Compound; Symmetry; Case; Theory; Remark; Result; experiment
cubic SrF2; Fm-3m; (110) surface, 14.3 Å film; HSE06; -; theoretical smallest direct gap 7.124 eV; -
W2S3Te; Pmn21; -; PBE+D3(BJ); without LO-TO splitting; highest Γ-point phonon frequency 412 cm-1; -
wurtzite CdS; -; neutral V_Cd center, 36-site supercell, μ_S at the S-rich limit; optB88-vdW; doubtful: it includes the strain energy of another functional's geometry; defect formation energy 2.10 eV; -
SbOBr; P4/nmm; -; PBE0@PBE; -; theoretical band gap 3.04 eV; -
wurtzite SiC; -; Ga_Si center, 5.56% Ga-doped; revPBE; -; "theoretical maximum bandgap in the neighbourhood of the Fermi energy 2.259 eV; theoretical energy of the lowest unoccupied state relative to the highest occupied state 0.000 eV"; undoped SiC (2H, P63mc): band gap 3.3 eV (indirect)
graphite (C); P6₃/mmc; neutral Oᵢ center, 48-atom simulation cell; rVV10; -; max. displacement of host atoms 0.249 Å; -
rhombohedral CoIrNi₂Si₈; R3̄m; -; r²SCAN; doubtful: the cell and its end members may not have kept one structure; ΔH_mix relative to CoNiSi₄ (R3̄m) and IrNiSi₄ (R3̄m) 8.320 meV atom⁻¹; -
(0001) hexagonal MoRu₃ surface; P6₃/mmc; t_film = 6.4 Å; PBE; -; theoretical band gap 0.00 eV; -
(110) tetragonal SrCaTe₂ surface; P4/mmm; t_film = 16.2 Å; PBEsol+D3(BJ); -; surface formation energy 0.62 J/m2; -
2H-MoTe2; P63/mmc; sheet, 3 layers; rev-vdW-DF2; -; electron band mass 0.53 m₀; -
tetragonal Tl₂InGaSe₄; I4̄2m; -; PBE; -; formation energy -0.54 eV/atom; -
(112̄0) rhombohedral GaAlO₃ surface; R3c; t_film = 9.7 Å; PBE+D3(BJ); doubtful: it includes the strain energy of another functional's geometry; surface formation energy 2.15 J/m2; -
cubic Ge₃N₄; I4̄3d; neutral V_N center, 28-atom simulation cell; LDA; -; "total spin moment per cell 0.925 μ_B; maximum site-projected spin moment 0.180 μ_B"; -
MoSeTe; -; Br_Te center (site 1 of 2) in a sheet, 12.5% Br-doped; r²SCAN; -; "separation of the outermost nuclei along the surface normal 3.934 Å; average nearest-neighbor distance at the 3-coordinate dopant site 2.602 Å; change in the in-plane area per atom 0.033 %"; -
cubic TaMoCo₄; F4̄3m; neutral Co_Mo center, 24-atom simulation cell; PBEsol; -; "mean radial displacement of the defect's first coordination shell (positive outward) -0.027 Å; max. displacement of host atoms 0.112 Å"; -
C49 TiSi₂; -; Ge_Si center (next to 4 Si and 4 Ti), 12.5% Ge-doped; PBE; -; density of electronic states g(E) within roughly 0.4 eV on either side of the Fermi level 0.303 states/eV per atom; -
HfSSe; P2/m; -; PBE+D3(BJ); -; theoretical smallest direct gap 0.657 eV; -
monoclinic AlNbN₂Br₂; Pm; two-dimensional crystal, 2-layer stack; RPBE; doubtful; EA 4.44 eV; -
monoclinic Na₅AgF₆; P2/m; neutral V_F center (site 3 of 4), 24-atom simulation cell; WC; -; "theoretical maximum bandgap in the neighbourhood of the Fermi energy 1.988 eV; theoretical energy of the lowest unoccupied state relative to the highest occupied state 0.000 eV"; -
rhombohedral ZnSiN₂; R3m; -; LDA; -; theoretical smallest direct gap 0.777 eV; -
rhombohedral In₃GaO₆; R3; neutral V_Ga center, 40 atoms per supercell, pure elements as reference; PET-OMat-S (machine-learned potential); -; defect formation energy 9.03 eV; -
monoclinic Ti₂TaCo₃; Cm; Nb_Ta center (11-fold site), 16.7% Nb-doped; r²SCAN; -; "unit-cell parameter a 11.31 Å; unit-cell parameter b 3.668 Å; c-axis lattice parameter 7.735 Å; average nearest-neighbor distance at the 11-coordinate dopant site 2.722 Å; relative change in mean atomic volume 0.051 %"; -
monoclinic Ta₃HfNbC₅; Cm; -; PW91; doubtful: it includes the strain energy of another functional's geometry; ΔH_mix relative to Ta₃Nb₂C₅ (Cm) and Ta₃Hf₂C₅ (Cm) 2.143 meV atom⁻¹; -
(110) cubic TiTaRe₂ surface; Fm3̄m; t_film = 4.5 Å; LDA; -; vacuum work function 4.86 eV; -
(001) orthorhombic CrB surface; Cmcm; t_film = 4.4 Å; PBE; doubtful; "mean NN distance 1.926 Å; film thickness (nucleus to nucleus) 2.888 Å; shortest nearest-neighbor distance 1.741 Å"; -
(101̄1) trigonal LaAl₂Pb₂ surface; P3̄m1; t_film = 7.3 Å; LDA; -; surface formation energy 0.54 J/m2; -
α-cristobalite SiO2; P43212; (100) surface, 5.0 Å film; PBE+D3(BJ); -; valence band maximum below the vacuum level 8.55 eV; SiO2 (amorphous): ionisation energy 9.4 eV
tetragonal Cd₂SnS₂Se; I4mm; -; r²SCAN; doubtful; density of electronic states g(E) within roughly 0.4 eV on either side of the Fermi level 0.113 states/eV per atom; -
(001) tetragonal RuIn₃ surface; P4₂/mnm; t_film = 7.2 Å; r²SCAN; -; surface formation energy 1.41 J/m2; -
(110) c-Si surface; -; 9.6 Å thick hydrogen-passivated film; rev-vdW-DF2; -; EA 3.82 eV; -
dhcp Co; -; Fe_Co center (site 2 of 2), 2.78% Fe-doped; PBE; -; "unit-cell parameter a 2.492 Å; c-axis lattice parameter 8.092 Å; average nearest-neighbor distance at the 12-coordinate dopant site 2.503 Å; relative change in mean atomic volume 0.352 %"; -
(110) orthorhombic TiCoCu₂ surface; Pmmm; t_film = 8.7 Å; revPBE; doubtful: it includes the strain energy of another functional's geometry; surface formation energy 1.70 J/m2; -